At the optPBE-vdW level, the vanadium antimonide V<sub>5</sub>Sb<sub>4</sub> (I4/m) shows a density of states within about 0.2 eV of the Fermi level of 0.726 states/eV per atom. At the GGA-PBEsol level, Al<sub>Mo</sub> in a sheet of molybdenum ditelluride (25% Al doping) (remark: doubtful: the moment doesn't fit the electron count, so bands are partly filled on this k-mesh) shows a net spin moment of the cell of 1.119 μB and a largest spin moment on one atom of 0.241 μB. According to GGA-PBEsol, Sc<sub>3</sub>Co<sub>2</sub>Al<sub>4</sub> intermetallic (P-6) has a density of states within about 0.4 eV of the Fermi level of 0.601 states/eV per atom, a spin polarisation near the Fermi level of -7.41 % and a largest spin moment on one atom of 0.492 μB. According to LDA, Pt<sub>Ti</sub> in C11b Ti<sub>2</sub>Pd (1 in every 18 substituted) has a density of states within about 0.4 eV of the Fermi level of 0.924 states/eV per atom. At the r²SCAN+SOC level, Al<sub>Ge</sub> in calcium palladium gallium germanide Ca<sub>3</sub>PdGa<sub>3</sub>Ge<sub>2</sub> (P31m) (1 in every 6 substituted) (remark: doubtful: it includes the strain energy of another functional's geometry) shows a substitution energy of 1.14 eV. According to TASK, ordered KScTe<sub>0.5</sub>Se<sub>0.5</sub>S (Cm) (remark: doubtful) has a mean electron mass of 0.89 electron masses. According to GGA-PBEsol, the palladium tin phosphide Pd<sub>7</sub>SnP<sub>2</sub> (Fmmm) (remark: doubtful: it relaxed to a cell whose proportions differ from the given one's by over 8%) has a bulk modulus of 182 GPa. At the rSCAN level, the (010) surface of Ga<sub>2</sub>SSe<sub>2</sub> (Cm) (d<sub>slab</sub> = 11.3 Å) (remark: doubtful: it includes the strain energy of another functional's geometry) shows a surface energy of 0.32 J/m². According to optB86b-vdW, the (110) surface of YTaN<sub>2</sub>O (Pmc2<sub>1</sub>) (d<sub>slab</sub> = 12.5 Å) has an electron affinity of 3.56 eV. At the r²SCAN level, LaYO<sub>2</sub>Te (I4mm) shows an energy of formation of -3.27 eV per atom. At the HSE level, the (001) surface of FeZn<sub>2</sub> intermetallic (Cmcm) (d<sub>slab</sub> = 10.5 Å) shows a net moment of 0.98 μB per atom. At the PET-OMat-S (machine-learned potential) level, Mo<sub>2</sub>RhNi intermetallic (Pmmm) shows a volume of 14.0 Å³ per atom. According to HSE, Cu<sub>Zn</sub> in Sc<sub>2</sub>RuZn<sub>4</sub> intermetallic (P4/nmm) (1 in every 16 substituted) has a density of states within about 0.4 eV of the Fermi level of 0.277 states/eV per atom. At the HSE level, B<sub>C</sub> (next to 3 Hf and 3 Zr) in ordered Hf<sub>1.5</sub>Zr<sub>0.5</sub>CN (R3m) (1 in every 8 substituted) shows a density of states within about 0.4 eV of the Fermi level of 0.185 states/eV per atom. According to HSE, Cd<sub>In</sub> in indium gallium aluminum nitride InGaAlN<sub>3</sub> (Cc) (1 in every 6 substituted) (remark: doubtful: the k-mesh, or the interpolation on it, may be too coarse) has a calculated gap between filled and empty levels of 0.000 eV. At the HSE level, Hf<sub>Ti</sub> in titanium orthosilicate (F-43m) (25% Hf doping) shows a calculated widest gap near the Fermi level of 5.919 eV and a calculated gap between filled and empty levels of 5.919 eV.